{"compound": "cubic scandium(III) oxide", "space_group": "Ia3̄, no. 206", "system": "Mg_Sc, at the Sc site with 6 O neighbors (average distance 2.12 Å), spin moment 1 μB in the 0 charge state and 0 μB in the -1 charge state, with the 0 charge state in a metastable structure", "method": "DD-r²SCAN", "remark": "the same atoms are lower as another defect; from an extrapolated curve; such barriers missed their lab check, and real ones can be far lower", "classical hole-capture energy barrier from the crossing of the configuration-coordinate curves, initial charge -1 [eV]": 0.00, "activation barrier for capture of a hole at charge -1, Marcus model [eV]": 0.01}
{"compound": "*Ir(CH₂CHCH₂)₃ → *Ir(CH₂CHCH₂)₂(CH₂CCH₂) + *H on Ir(211) predosed with oxygen to 7.7 atoms nm⁻²", "system": "simulation cell of 1.82 nm² in the surface plane", "method": "RPBE//rev-vdW-DF2", "energy barrier for the surface reaction from the adsorbed initial state [eV]": 3.51, "saddle-point energy with respect to the gaseous reactant [eV]": 3.42}
{"compound": "amorphous La₂Si₂O₇ network", "system": "reaction Si-O + NH3 → Si-NH2 + H-O of one molecule with one Si-O bond, one site chosen for a low-lying TS, bond length 1.63 Å, attacked Si neighbors: 4 O, leaving O neighbors: 1 Si + 2 La, angles to the bond: 100°, 130°", "method": "rev-vdW-DF2 on r²SCAN+rVV10 geometries", "remark": "not checked against measurements; a learned potential made the glass; other bonds change too; the search is unsure in glasses with a metal; includes a lasting rearrangement of the glass", "energy of the pre-reaction complex relative to the gas-phase molecule and the bare glass [eV]": -0.39}
{"compound": "non-crystalline In–Ga–Zn oxide with [In]:[Ga]:[Zn] = 1:1:2", "system": "In atom (neighbours O at 2.02, 2.05, 2.12 and 2.15 Å; nearest metal Zn at 3.14 Å; 3.97 Å from the defect) at an O vacancy with one H 2.2 Å away (charge 0; as H on metal; the missing O was bonded to 2 Ga and 1 Zn; the metals nearest to the vacant site are Ga at 1.9 Å, Zn at 2.5 Å, Ga at 2.7 Å, Zn at 3.1 Å and Zn at 3.2 Å)", "method": "r²SCAN", "remark": "not checked against measurements; a learned potential made the glass; this method's Ga and In couplings were 30 to 70% too small in two measured radicals; the isotropic part lacks core polarization; this form is never the stable one in HSE06", "isotropic ¹¹⁵In HFCC [MHz]": 49.8, "principal hyperfine parameter Aii of ¹¹⁵In (smallest in magnitude) [MHz]": 48.0, "middle eigenvalue of the In-115 hyperfine matrix (ordered by magnitude) [MHz]": 48.6, "strongest principal hyperfine coupling to the indium-115 nucleus [MHz]": 52.7}
{"compound": "dinickel silicide", "space_group": "Pnma, no. 62", "system": "Tiᵢ", "method": "optB86b-vdW on r²SCAN geometries", "remark": "not checked against measurements; it pushes an atom of Ni off its site", "dissolution energy of Ti, referenced to bulk Ti [eV]": 2.67}
{"compound": "zircon-type hafnium orthosilicate", "system": "vanadium at the hafnium position, charge 0, spin 1/2, about D2d symmetry, nucleus: O with 1 Si at 1.62 Å and 2 Hf at 2.12 to 2.26 Å, 4.04 Å from the atom with the most spin, mean of 8 alike", "method": "r²SCAN on HSE06 geometries", "integrated spin magnetization in the atom's Voronoi volume [electrons]": 0.001}
{"compound": "amorphous In-Zn oxide (In:Zn = 2:1)", "system": "O atom (bonded to 4 In at 2.13 to 2.26 Å), defect-free, quenched sample 3", "method": "LAK on r²SCAN geometries", "remark": "such values missed their lab check; a learned potential made the glass", "C_Q (e²qQ/h) of ¹⁷O [MHz]": -2.88}
{"compound": "amorphous In-Ga oxide (In:Ga = 2:1)", "system": "O atom (neighbours Ga at 1.90 Å (which has 5 O), Ga at 1.91 Å (4 O), In at 2.25 Å (6 O), In at 2.43 Å (6 O); 3.97 Å from the defect) at an O vacancy (charge +2; the missing O was bonded to 1 In and 2 Ga; nearest metals Ga at 2.1 Å, In at 2.4 Å, Ga at 2.6 Å, In at 3.3 Å and In at 3.3 Å)", "method": "r²SCAN with half a core hole", "remark": "such values missed their lab check; a learned potential made the glass", "E_onset(with defect) − E_onset(without defect) for the same atom's O K-edge absorption [eV]": 0.44, "defect-induced shift of the same atom's O K-edge absorption centroid [eV]": 0.05}